compound  case  theory  remark  D_0 [eV]
the gas-phase dissociation IrOBr → IrO + Br  -  B2GP-PLYP-D3(BJ)//ωB97X-D3(BJ)  not checked against measurements; a ground state's spin is unsure  3.70
Br atom loss from gaseous GaHBr2 to form GaHBr  -  CCSD(T)//ωB97X-D3(BJ)  not checked against measurements  3.74
gas-phase CoCl2(NH2) fragmentation yielding CoCl2 and NH2  -  r²SCAN-D4//ωB97X-D3(BJ)  not checked against measurements  1.93
F atom loss from gaseous PtOF to form PtO  -  r²SCAN-D4//ωB97X-D3(BJ)  not checked against measurements; a ground state's spin is unsure  3.91
Cl atom loss from gaseous TeCl3 to form TeCl2  -  B2GP-PLYP-D3(BJ)//ωB97X-D3(BJ)  not checked against measurements  1.57
H atom loss from gaseous SiHClBrI to form SiClBrI  -  B2GP-PLYP-D3(BJ)//ωB97X-D3(BJ)  not checked against measurements  3.60
gas-phase dissociation Mo(CO)4(PMe3) → Mo(CO)4 + PMe3  -  PBE0-D3(BJ)//ωB97X-D3(BJ)  not checked against measurements  1.95
gas-phase dissociation cyclohexanone → C6H9O (SMILES O=C1[CH]CCCC1) + H  -  PBE0-D3(BJ)//ωB97X-D3(BJ)  not checked against measurements  3.66
the gas-phase dissociation Pd(OH)2 → Pd(OH) + OH  -  CCSD(T)//ωB97X-D3(BJ)  not checked against measurements  2.50
the gas-phase dissociation ZrFCl3 → ZrCl3 + F  -  ωB97M-V//ωB97X-D3(BJ)  not checked against measurements  6.48
gas-phase dissociation InH3(OMe2) → InH3 + Me2O  -  B2GP-PLYP-D3(BJ)//ωB97X-D3(BJ)  not checked against measurements  0.61
gas-phase dissociation ScCl3(OMe2) → ScCl2(OMe2) + Cl  -  ωB97M-V//ωB97X-D3(BJ)  not checked against measurements  5.16
gas-phase dissociation Mo(CO)4(CNMe) → Mo(CO)3(CNMe) + CO  CNMe: methyl isocyanide  B2GP-PLYP-D3(BJ)//ωB97X-D3(BJ)  not checked against measurements  1.68
the gas-phase dissociation MoO2Cl(NH2) → MoOCl(NH2) + O  -  r²SCAN-D4//ωB97X-D3(BJ)  not checked against measurements; a ground state's spin is unsure  6.77
gas-phase dissociation Hmmp → CH3OCHC(CH3)2OH + H  parent molecule: 1-methoxy-2-methyl-2-propanol  ωB97M-V//ωB97X-D3(BJ)  not checked against measurements  4.07
the gas-phase dissociation Ni(EtCp)(OH) → Ni(OH) + EtCp  -  B2GP-PLYP-D3(BJ)//ωB97X-D3(BJ)  not checked against measurements; spin-contaminated; an electronic state is unsure  3.80
gas-phase dissociation BH3(OMe2) → BH2(OMe2) + H  -  r²SCAN-D4//ωB97X-D3(BJ)  not checked against measurements  4.14
the gas-phase dissociation WO2H2 → WO2H + H  -  PBE0-D3(BJ)//ωB97X-D3(BJ)  not checked against measurements  3.34
H atom loss from gaseous PO2H to form PO2  -  PBE0-D3(BJ)//ωB97X-D3(BJ)  not checked against measurements  3.30
gas-phase dissociation TaF4(OtBu) → TaF3(OtBu) + F  -  ωB97M-V//ωB97X-D3(BJ)  not checked against measurements  6.07
gas-phase dissociation AsMe → As + CH3  -  r²SCAN-D4//ωB97X-D3(BJ)  not checked against measurements  2.33
gas-phase dissociation SnMe(NH2)2 → SnMe(NH2) + NH2  -  B2GP-PLYP-D3(BJ)//ωB97X-D3(BJ)  not checked against measurements  1.54
gas-phase dissociation Si(iPr)Cl3 → Si(iPr)Cl2 + Cl  -  CCSD(T)//ωB97X-D3(BJ)  not checked against measurements  4.81
F atom loss from gaseous RhF(NH2) to form Rh(NH2)  -  CCSD(T)//ωB97X-D3(BJ)  not checked against measurements; a ground state's spin is unsure  4.27
gas-phase dissociation BMe(NMe2)2 → BMe(NMe2) + NMe2  -  PBE0-D3(BJ)//ωB97X-D3(BJ)  not checked against measurements  4.45
the gas-phase dissociation Ir(Me-amd)(cod) → Ir(Me-amd) + cod  Me-amd: N,N'-dimethylacetamidinato, cod: 1,5-cyclooctadiene  B2GP-PLYP-D3(BJ)//ωB97X-D3(BJ)  not checked against measurements  5.32
gas-phase dissociation i-C3F7OCH3 → i-C3F7 + OCH3  parent molecule: heptafluoroisopropyl methyl ether  ωB97M-V//ωB97X-D3(BJ)  not checked against measurements  3.89
the gas-phase dissociation Et2O → CH3CH2OCH2CH2 + H  parent molecule: diethyl ether  CCSD(T)//ωB97X-D3(BJ)  not checked against measurements  4.33
the gas-phase dissociation HfCpH2 → HfCpH + H  -  PBE0-D3(BJ)//ωB97X-D3(BJ)  not checked against measurements; a ground state's spin is unsure; a structure keeps a stray imaginary mode  3.06
the gas-phase dissociation La(iPrCp)2 → La(iPrCp) + iPrCp  -  r²SCAN-D4//ωB97X-D3(BJ)  not checked against measurements; a ground state's spin is unsure  4.02
F atom loss from gaseous MoFCl4 to form MoCl4  -  B2GP-PLYP-D3(BJ)//ωB97X-D3(BJ)  not checked against measurements  3.38
gas-phase RhF(NH2) fragmentation yielding RhF and NH2  -  PBE0-D3(BJ)//ωB97X-D3(BJ)  not checked against measurements; a ground state's spin is unsure  2.86